{"compound": "CPH6F", "system": "isolated sheet", "method": "DFT (PBEsol)", "remark": "doubtful", "conduction band minimum below the vacuum level [eV]": 2.62}